First-principles data

According to HSE06, a Ti dopant on an Ag site in chalcopyrite AgInTe2 (1 in every 8 substituted) (remark: doubtful: the moment doesn't fit the electron count, so bands are partly filled on this k-mesh) has a computed widest gap in the density of states around EF of 0.861 eV, a computed gap between the highest occupied and lowest unoccupied levels of 0.000 eV, a total spin magnetic moment of the cell of 2.26 Bohr magnetons and a max. atomic spin moment ms of 1.665 Bohr magnetons. As measured, undoped AgInTe2 (chalcopyrite, I-42d) has a band gap of 0.95 eV (thermal gap at 0 K).